First-principles data

compound & symmetry & case & method & remark & surface energy [J/m2] & experiment \\
\hline
cubic V₄GaS₈ & - & (001) face, 4.8 Å thick film & PET-OMat-S (machine-learned potential) & - & 0.28 & - \\
TaVP₂ & Imm2, no. 44 & (100) face, 8.1 Å thick film & PET-OMat-S (machine-learned potential) & - & 2.56 & - \\
orthorhombic tridymite (silica) & C222₁, no. 20 & (110) face, 13.2 Å thick film & PET-OMAD-S (machine-learned potential) & - & 1.80 & SiO2 (amorphous): mean surface energy 0.259 J/m² (296 K, surface enthalpy, dried precipitated silica gel, heat of solution calorimetry) \\
Al₂InN₃ & P3̄m1, no. 164 & (101̄0) face, 5.2 Å thick film & PBE+D3(BJ) & doubtful: it includes the strain energy of another functional's geometry & 3.17 & - \\
LaPd₂Ge₂ & I4/mmm, no. 139 & (100) face, 8.8 Å thick film & PBE & - & 1.11 & - \\
Mn₂FeNi & P4/mmm, no. 123 & (110) face, 4.0 Å thick film & MACE-MPA-0 (machine-learned potential) & - & 1.71 & - \\
ordered Cd₀.₈Hg₀.₂Te & Imm2, no. 44 & (100) face, 9.4 Å thick film & MACE-MPA-0+D3(BJ) (machine-learned potential) & - & 0.31 & - \\
tetragonal WSi2 & I4/mmm & (001) surface, 3.9 Å film & optB88-vdW & doubtful: it includes the strain energy of another functional's geometry & 2.36 & - \\